Q: What does r²SCAN+U give for Sr4NiRh3O12 (space group Im-3m)?
A: The on-site magnetic moment m_Ni is 1.70 μB and the on-site magnetic moment m_Rh is 1.02 μB.

Task: estimate the r²SCAN+rVV10 result for K2Pa2PuSe6 (space group C2/m).
Answer: on-site magnetic moment m_Pa 1.12 μB and on-site magnetic moment m_Pu 5.13 μB